Calculated properties

Within DFT (PBEsol), AuCu₈ [No. 139] is found to have an electronic DOS in a window of about ±0.2 eV centered on the Fermi energy of 0.296 states/eV per atom, an arithmetic mean of the Voigt and Reuss shear moduli of 55.47 GPa, a Hill-averaged Young's modulus of 150.0 GPa, a c11 of 266.3 GPa, a c12 of 95.96 GPa and a c13 of 148.0 GPa.